Simulation summary

crystal; symmetry; case; theory; density of states within about 0.2 eV of the Fermi energy [states/eV per atom]; spin polarisation near the Fermi level [%]; maximum local spin moment [Bohr magnetons]
Fe3Pd2Ni; C2/m; at 9 GPa; DFT (PBEsol); 0.666; -57.80; 2.779